Simulation summary

Calculations on defect chalcopyrite CdGa₂Te₄ with r2SCAN+rVV10 yield an electron density of states mass of 0.40 m_e, an effective density of conduction states at 300 K of 6.4e+18 per cm³, a distance to the next conduction band of 0.09 eV, a hole mass of 0.58 m_e, a hole density of states mass of 1.2 m_e and an effective density of valence states at 300 K of 3.3e+19 per cm³.
With r2SCAN+rVV10, we obtain for SbSe₆Tb₂Tl₃ in C2/m an electron density of states mass of 0.27 m_e, an effective density of conduction states at 300 K of 3.6e+18 per cm³, a distance to the next conduction band of 0.77 eV, a hole mass of 0.40 m_e, a hole density of states mass of 0.41 m_e and an effective density of valence states at 300 K of 6.7e+18 per cm³.
With r2SCAN+rVV10, we obtain for La₂NdSe₆Tl₃ in C2/m an electron density of states mass of 2.6 m_e, an effective density of conduction states at 300 K of 1.1e+20 per cm³, a distance to the next conduction band of 0.07 eV, a hole mass of 0.34 m_e, a hole density of states mass of 0.35 m_e and an effective density of valence states at 300 K of 5.1e+18 per cm³.
Calculations on Br₁₂FeSc₇ in R3̄ with r2SCAN+rVV10 yield an electron density of states mass of 7.4 m_e, an effective density of conduction states at 300 K of 5e+20 per cm³, a distance to the next conduction band of its spin of 0.01 eV, a hole mass of 3.2 m_e, a hole density of states mass of 3.7 m_e and an effective density of valence states at 300 K of 1.8e+20 per cm³.
With r2SCAN+rVV10, we obtain for C₇H₁₁MnN₅O₇ in P1̄ an electron density of states mass of 14 m_e, an effective density of conduction states at 300 K of 1.3e+21 per cm³, a distance to the next conduction band of its spin of 0.06 eV, a hole density of states mass of 21 m_e, an effective density of valence states at 300 K of 2.5e+21 per cm³ and a distance to the next valence band of its spin of 0.18 eV.
With r2SCAN+rVV10, we obtain for Cs2Si2Se5 in C2/c an electron density of states mass of 0.74 m_e, an effective density of conduction states at 300 K of 1.6e+19 per cm³, a distance to the next conduction band of 0.00 eV, a hole mass of 5.3 m_e, a hole density of states mass of 6.2 m_e and an effective density of valence states at 300 K of 3.9e+20 per cm³.
Calculations on IPbTeTl in R3m with r2SCAN+rVV10 yield an electron density of states mass of 1.4 m_e, an effective density of conduction states at 300 K of 4.3e+19 per cm³, a distance to the next conduction band of 1.08 eV, a hole mass of 0.34 m_e, a hole density of states mass of 0.33 m_e and an effective density of valence states at 300 K of 4.8e+18 per cm³.
With r2SCAN+U, we obtain for LiMnNiO₄ in Imma an electron density of states mass of 3.1 m_e, an effective density of conduction states at 300 K of 1.4e+20 per cm³, a distance to the next conduction band of its spin of 0.00 eV, a distance to the conduction bottom of the other spin of 1.36 eV, a hole mass of 2.0 m_e and a hole density of states mass of 2.0 m_e.